When zinc blende Zn0.67Mg0.33O with Y on 12.5% of the cation sites and compensating vacancies on 6.25% of the cation sites (stress-free, one quasi-random Zn23Mg16Y6O48 cell) is calculated with r2SCAN+rVV10, the effective coordination number around O is 3.6 and the mean bond distance of O to its bonded neighbours is 1.985 Å.
We ran r2SCAN+rVV10 on tetragonal (P42/nmc) HfO2 with Y on 12.5% of the cation sites and Mo on 6.25% of the cation sites (stress-free, one quasi-random Hf26Y4Mo2O64 cell) (remark: the tetragonal cell is distorted, and is tetragonal only on average) and found that its effective coordination number around O is 3.2 and its mean bond distance of O to its bonded neighbours is 2.119 Å.
When antipolar orthorhombic (Pbca) ZrO2 with Y on 9.38% of the cation sites and V on 9.38% of the cation sites (stress-free, one quasi-random Zr26Y3V3O64 cell) is calculated with r2SCAN+rVV10, the effective coordination number around O is 3.2 and the mean bond distance of O to its bonded neighbours is 2.112 Å.
When antipolar orthorhombic Pbca ZrO₂ with cation fractions of 6.25% lanthanum and 6.25% tantalum (clamped to the polar phase's (001) plane at +2% biaxial strain, in its own lowest orientation, one quasi-random Zr28La2Ta2O64 cell) is calculated with r2SCAN+rVV10, the effective coordination number around O is 3.3 and the mean bond distance of O to its bonded neighbours is 2.159 Å.
When sodium and indium co-doped zinc blende ZnO, 25 at.% Na and 25 at.% In on the cation sublattice (stress-free, one quasi-random Zn24Na12In12O48 cell) is calculated with r2SCAN+rVV10, the effective coordination number around O is 3.6 and the mean bond distance of O to its bonded neighbours is 2.030 Å.
When Hf₀.₇₅Zr₀.₂₅O₂ in the tetragonal P42/nmc structure with Ga replacing 12.5% of the cations, charge-balanced by vacancies on 3.12% of the O sites (stress-free, one quasi-random Hf21Zr7Ga4O62 cell) is calculated with r2SCAN+rVV10 (remark: the tetragonal cell is distorted, and is tetragonal only on average), the effective coordination number around O is 3.2 and the mean bond distance of O to its bonded neighbours is 2.103 Å.
We ran r2SCAN+rVV10 on Ge/Sn co-substituted Pca2₁ ZrO₂ (Ge on 6.25% of cation sites, Sn on 6.25% of cation sites) (stress-free, one quasi-random Zr28Ge2Sn2O64 cell) and found that its effective coordination number around O is 3.1 and its mean bond distance of O to its bonded neighbours is 2.108 Å.
When antipolar orthorhombic Pbca Hf₀.₅Zr₀.₅O₂ with a lanthanum cation fraction of 12.5% and a compensating oxygen-vacancy concentration of 3.12% of O sites (clamped to the polar phase's (111) plane at -2% biaxial strain, in its own lowest orientation, one quasi-random Hf14Zr14La4O62 cell) is calculated with r2SCAN+rVV10, the effective coordination number around O is 3.2 and the mean bond distance of O to its bonded neighbours is 2.134 Å.
When polar orthorhombic (Pca21) Hf₀.₅Zr₀.₅O₂ with Al on 3.12% of the cation sites and H on 1.56% of the anion sites (stress-free, one quasi-random Zr16Hf15AlO63H cell) is calculated with r2SCAN+rVV10, the effective coordination number around O is 3.4, the mean bond distance of O to its bonded neighbours is 2.127 Å, the effective coordination number around H is 2.9 and the mean bond distance of H to its bonded neighbours is 2.047 Å.
When antipolar orthorhombic (Pbca) HfO2 with Al on 9.38% of the cation sites and V on 9.38% of the cation sites (stress-free, one quasi-random Hf26Al3V3O64 cell) is calculated with r2SCAN+rVV10, the effective coordination number around O is 3.1 and the mean bond distance of O to its bonded neighbours is 2.061 Å.
When antipolar orthorhombic (Pbca) HfO2 with Sr on 3.12% of the cation sites and W on 3.12% of the cation sites (stress-free, one quasi-random Hf30SrWO64 cell) is calculated with r2SCAN+rVV10, the effective coordination number around O is 3.4 and the mean bond distance of O to its bonded neighbours is 2.125 Å.
We ran r2SCAN+rVV10 on HfO₂, tetragonal, S.G. P42/nmc, cation sites 3.12% Y and 3.12% V (stress-free, one quasi-random Hf30YVO64 cell) (remark: the tetragonal cell is distorted, and is tetragonal only on average) and found that its effective coordination number around O is 3.2 and its mean bond distance of O to its bonded neighbours is 2.108 Å.
We ran r2SCAN+rVV10 on non-polar orthorhombic HfO₂ (space group Pbcn) co-doped with 6.25 cat.% Ca and 6.25 cat.% W (stress-free, one quasi-random Hf28Ca2W2O64 cell) and found that its effective coordination number around O is 2.7 and its mean bond distance of O to its bonded neighbours is 2.061 Å.
When HfO₂, tetragonal, S.G. P42/nmc, cation sites 6.25% Ba and 12.5% Ta (stress-free, one quasi-random Hf26Ta4Ba2O64 cell) is calculated with r2SCAN+rVV10 (remark: the tetragonal cell is distorted, and is tetragonal only on average), the effective coordination number around O is 3.1 and the mean bond distance of O to its bonded neighbours is 2.112 Å.
We ran r2SCAN+rVV10 on non-polar orthorhombic (Pbcn) HfO2 with Si on 3.12% of the cation sites and Sn on 3.12% of the cation sites (stress-free, one quasi-random Hf30SiSnO64 cell) and found that its effective coordination number around O is 2.9 and its mean bond distance of O to its bonded neighbours is 2.065 Å.